DFT results

Compound & Symmetry & Method & Result & expt. \\
\hline
W₄Ba₇O₁₉ & C2/m & r2SCAN meta-GGA & atomic volume 14.9 Å^3/atom & - \\
wurtzite BeSe & P6₃mc & r²SCAN+rVV10 & calculated Eg (direct) 4.57 eV & BeSe (zincblende, F-43m): smallest direct gap 5.5 eV (direct gap at zone centre) \\